Computed values

r2SCAN run on amorphous Ga-Zn oxide (Ga:Zn = 1:5), O atom (bonded to 4 Zn; 3.17 Å from the defect) at an O vacancy (charge 0; the missing O was bonded to 1 Ga and 3 Zn; nearest metals Zn at 1.4 Å, Zn at 1.8 Å, Zn at 1.9 Å, Ga at 3.0 Å and Zn at 3.4 Å) (remark: not checked against measurements; a learned potential made the glass; includes a lasting rearrangement of the glass; with the core hole its sign may differ) finished: O 1s binding energy shift without final-state effects, relative to the O average in the defect-free film = -0.04 eV, change in the atom's initial-state O 1s binding energy on introducing the defect = -0.07 eV
r2SCAN run on a-GaZnO (Ga:Zn = 1:2), O atom (bonded to 1 Ga and 2 Zn; 2.82 Å from the defect) at an O vacancy holding one H (charge +1; as H on metal; the missing O was bonded to 1 Ga and 2 Zn; nearest metals Ga at 1.8 Å, Zn at 1.9 Å, Zn at 2.4 Å, Zn at 3.3 Å and Zn at 3.4 Å) (remark: not checked against measurements; a learned potential made the glass; without the cell's charged background, about 0.2 eV higher per unit of positive charge; with the core hole its sign may differ) finished: O 1s binding energy shift without final-state effects, relative to the O average in the defect-free film = 0.09 eV, change in the atom's initial-state O 1s binding energy on introducing the defect = 0.29 eV
r2SCAN run on a-InGaO (In:Ga = 3:1), O atom (bonded to 3 In; to 2 In and 1 Ga without the defect; 3.06 Å from the defect) at interstitial H (charge +1; as a hydroxyl; nearest metals In at 2.4 Å, In at 2.6 Å, Ga at 2.8 Å, In at 2.8 Å and In at 3.0 Å) (remark: not checked against measurements; a learned potential made the glass; includes a lasting rearrangement of the glass; without the cell's charged background, about 0.2 eV higher per unit of positive charge; with the core hole its sign may differ) finished: O 1s binding energy shift without final-state effects, relative to the O average in the defect-free film = -0.44 eV, change in the atom's initial-state O 1s binding energy on introducing the defect = -0.49 eV
r2SCAN run on amorphous In-Ga-Zn-O (In:Ga:Zn = 3:2:1), O atom (bonded to 3 In; 2.97 Å from the defect) at an O vacancy (charge 0; the missing O was bonded to 1 In, 1 Ga and 1 Zn; nearest metals Zn at 1.5 Å, Ga at 1.7 Å, In at 2.5 Å, In at 3.1 Å and Ga at 3.4 Å) (remark: not checked against measurements; a learned potential made the glass; with the core hole its sign may differ) finished: O 1s binding energy shift without final-state effects, relative to the O average in the defect-free film = -0.07 eV, change in the atom's initial-state O 1s binding energy on introducing the defect = 0.12 eV
r2SCAN run on a-GaZnO (Ga:Zn = 5:1), O atom (bonded to 2 Ga and 1 Zn; 2.77 Å from the defect) at interstitial H (charge +1; as a hydroxyl; nearest metals Ga at 2.5 Å, Ga at 2.6 Å, Ga at 2.6 Å, Ga at 2.7 Å and Ga at 3.3 Å) (remark: not checked against measurements; a learned potential made the glass; includes a lasting rearrangement of the glass; without the cell's charged background, about 0.2 eV higher per unit of positive charge; with the core hole its sign may differ) finished: O 1s binding energy shift without final-state effects, relative to the O average in the defect-free film = -0.78 eV, change in the atom's initial-state O 1s binding energy on introducing the defect = -0.74 eV
r2SCAN run on a-GaZnO (Ga:Zn = 1:1), O atom (bonded to 2 Ga and 1 Zn; 2.90 Å from the defect) at an O vacancy (charge +2; the missing O was bonded to 2 Ga and 1 Zn; nearest metals Zn at 2.0 Å, Ga at 2.2 Å, Ga at 2.9 Å, Zn at 3.3 Å and Ga at 3.5 Å) (remark: not checked against measurements; a learned potential made the glass; without the cell's charged background, about 0.2 eV higher per unit of positive charge; with the core hole its sign may differ) finished: O 1s binding energy shift without final-state effects, relative to the O average in the defect-free film = 0.51 eV, change in the atom's initial-state O 1s binding energy on introducing the defect = 0.39 eV
r2SCAN run on amorphous In-Ga-Zn oxide (In:Ga:Zn = 2:3:1), O atom (bonded to 2 In, 1 Ga and 1 Zn; to 2 In and 1 Ga without the defect; 1.69 Å from the defect) at an O vacancy holding one H (charge -1; as H on metal; the missing O was bonded to 2 In, 1 Ga and 1 Zn; nearest metals In at 2.1 Å, Zn at 2.1 Å, Ga at 2.3 Å, In at 2.9 Å and Ga at 3.4 Å) (remark: not checked against measurements; a learned potential made the glass; it may ionize in a larger cell; metals trap two of the electrons, and in HSE06 such forms are almost never as stable as charge +1; without the cell's charged background, about 0.2 eV higher per unit of positive charge; with the core hole its sign may differ) finished: O 1s binding energy shift without final-state effects, relative to the O average in the defect-free film = -0.32 eV, change in the atom's initial-state O 1s binding energy on introducing the defect = -0.21 eV
r2SCAN run on amorphous In-Ga-Zn-O (In:Ga:Zn = 1:3:6), O atom (bonded to 4 Zn; 3.57 Å from the defect) at an O vacancy holding two H (charge 0; as two H on metals; the missing O was bonded to 3 In and 1 Zn; nearest metals Zn at 2.3 Å, In at 2.3 Å, In at 2.4 Å, In at 2.5 Å and In at 3.0 Å) (remark: not checked against measurements; a learned potential made the glass; with the core hole its sign may differ) finished: O 1s binding energy shift without final-state effects, relative to the O average in the defect-free film = 0.04 eV, change in the atom's initial-state O 1s binding energy on introducing the defect = 0.21 eV